Q: What does r2SCAN+rVV10 give for K₃Sr₂UTe₆ (space group C2/m)?
A: The occupied Te 5s band center relative to the valence band maximum is -9.47 eV, the Te 5p electron count per atom (filled states) is 4.9 and the occupied Te 5p band center relative to the valence band maximum is -1.02 eV.

Q: What does r2SCAN+rVV10 give for GeSeS (space group P2₁/c)?
A: The occupied S 3p band center relative to the valence band maximum is -2.44 eV.

Q: What does r2SCAN+rVV10 give for Cs₂AuICl₆ (space group I4/mmm)?
A: The occupied Cl 3p band center relative to the valence band maximum is -3.49 eV.

Q: What does r2SCAN+rVV10 give for In6I3BrCl2 (space group C2/m)?
A: The occupied Br 4p band center relative to the valence band maximum is -3.26 eV, the Cl 3p electron count per atom (filled states) is 5.4 and the occupied Cl 3p band center relative to the valence band maximum is -3.94 eV.

Task: estimate the r2SCAN+U result for TlPu₂Cl₆ (space group C2/m).
Answer: occupied Pu 5f band center relative to the valence band maximum -1.34 eV, Cl 3p electron count per atom (filled states) 5.4 and occupied Cl 3p band center relative to the valence band maximum -5.13 eV

Task: estimate the r2SCAN+rVV10 result for TlBaZnBr₅ (space group C2/c).
Answer: occupied Zn 3d band center relative to the valence band maximum -5.43 eV, Br 4p electron count per atom (filled states) 5.6 and occupied Br 4p band center relative to the valence band maximum -1.17 eV

Q: What does r2SCAN+rVV10 give for YAgTe2 (space group P-421m)?
A: The occupied Te 5p band center relative to the valence band maximum is -2.58 eV.

Task: estimate the r2SCAN+rVV10 result for RbBi₂Br₇ (space group P1̄).
Answer: occupied Br 4p band center relative to the valence band maximum -1.44 eV